Simulation summary

rigid-ion Morse (force field) gives ordered Ba0.5Sr0.5O (#166) (-3.6% biaxial strain in the (11-20) plane) a volume per atom of 18.0 Å³ per atom.
rigid-ion Morse (force field) gives Sc2ZnO4 (#160) (remark: without LO-TO splitting) an ω_max(Γ) of 883 cm^-1.
vdW-DF-C09 predicts that PSeS (C2/m) has a volume per atom of 21.0 Å³ per atom.
r2SCAN+D3(BJ) gives ordered InTe0.5Se0.5 (#160) (at 8 GPa) a volume per atom of 27.2 Å³ per atom.